First-principles data

Rh(cyclo[CCHCHCHCH]) on the Rh(100) surface by rev-vdW-DF2 (remark: an adsorbate's ring lies on the surface, and has nearly left its metal) → total net Bader charge summed over the adsorbate atoms -0.26 e, change in work function due to adsorption of one adsorbate per 1.16 nm² -0.74 eV, highest harmonic vibrational frequency of the adsorbate 3080 cm^-1
CH2 on the (10-15) surface of ruthenium precovered with 7.4 CH3 species per nm², 1.35 nm² cell by rev-vdW-DF2 → total net Bader charge summed over the adsorbate atoms -0.45 e, change in work function due to adsorption 0.06 eV, highest harmonic vibrational frequency of the adsorbate 2942 cm^-1
(CH3)3CNH2 adsorbed on the Mo(110) surface precovered with 8.0 × 10^14 Cl atoms/cm², 1.12 nm² cell by rev-vdW-DF2 (remark: the layer rearranges into a higher form than its reference, and a lower one may exist) → total net Bader charge summed over the adsorbate atoms 0.09 e, change in work function due to adsorption -0.40 eV, highest harmonic vibrational frequency of the adsorbate 3346 cm^-1